compound  functional  separation work [J/m²]  shortest interfacial contact distance [Å]
P42/mnm MoO2(101) on I4/mcm W2B(101)  r2SCAN+rVV10  3.87  1.93